Computed values

Calculations on RbSbO2 (space group C2/c, #15) (at 300 K) with r2SCAN meta-GGA yield a frequency at which the normalised accumulated lattice thermal conductivity reaches 50% of 43 cm-1 and a frequency at which the normalised accumulated lattice thermal conductivity reaches 90% of 323 cm-1. With r2SCAN+rVV10, we obtain for NbIrS4 (space group Pmn21, #31) (at 300 K) a frequency at which the normalised accumulated lattice thermal conductivity reaches 50% of 59 cm-1 and a frequency at which the normalised accumulated lattice thermal conductivity reaches 90% of 137 cm-1. Calculations on NiGaAlO4 (space group Imma, #74) (at 600 K) with r2SCAN+U yield a frequency at which the normalised accumulated lattice thermal conductivity reaches 50% of 94 cm-1 and a frequency at which the normalised accumulated lattice thermal conductivity reaches 90% of 259 cm-1. Calculations on MgRu2O6 (space group P321, #150) (at 600 K) with r2SCAN meta-GGA yield a frequency at which the normalised accumulated lattice thermal conductivity reaches 50% of 78 cm-1 and a frequency at which the normalised accumulated lattice thermal conductivity reaches 90% of 178 cm-1. Calculations on kesterite Cu2ZnSnSe4 (space group I-4) (at 300 K) with r2SCAN meta-GGA yield a frequency at which the normalised accumulated lattice thermal conductivity reaches 50% of 26 cm-1 and a frequency at which the normalised accumulated lattice thermal conductivity reaches 90% of 69 cm-1. Calculations on K6Na3AlSb4 (space group P63/mmc, #194) (at 300 K) with r2SCAN+rVV10 yield a frequency at which the normalised accumulated lattice thermal conductivity reaches 50% of 28 cm-1 and a frequency at which the normalised accumulated lattice thermal conductivity reaches 90% of 85 cm-1. With r2SCAN meta-GGA, we obtain for Nb2Co2GaSb (space group I-42d, #122) (at 600 K) a frequency at which the normalised accumulated lattice thermal conductivity reaches 50% of 89 cm-1 and a frequency at which the normalised accumulated lattice thermal conductivity reaches 90% of 189 cm-1. With r2SCAN meta-GGA, we obtain for BiMg2O2(PO4) (space group Pnma) (at 600 K) a frequency at which the normalised accumulated lattice thermal conductivity reaches 50% of 56 cm-1 and a frequency at which the normalised accumulated lattice thermal conductivity reaches 90% of 392 cm-1. With r2SCAN meta-GGA, we obtain for CuAl5Se8 (space group C2, #5) (at 600 K) a frequency at which the normalised accumulated lattice thermal conductivity reaches 50% of 36 cm-1 and a frequency at which the normalised accumulated lattice thermal conductivity reaches 90% of 76 cm-1. With r2SCAN+rVV10, we obtain for Ag2HgSiTe4 (space group I-42m, #121) (at 300 K) a frequency at which the normalised accumulated lattice thermal conductivity reaches 50% of 22 cm-1 and a frequency at which the normalised accumulated lattice thermal conductivity reaches 90% of 77 cm-1. With r2SCAN meta-GGA, we obtain for CoIn3 (space group P42/mnm, #136) (at 600 K) a frequency at which the normalised accumulated lattice thermal conductivity reaches 50% of 37 cm-1 and a frequency at which the normalised accumulated lattice thermal conductivity reaches 90% of 138 cm-1. Calculations on InRhF6 (space group C2/m, #12) (at 300 K) with r2SCAN+rVV10 yield a frequency at which the normalised accumulated lattice thermal conductivity reaches 50% of 70 cm-1 and a frequency at which the normalised accumulated lattice thermal conductivity reaches 90% of 215 cm-1.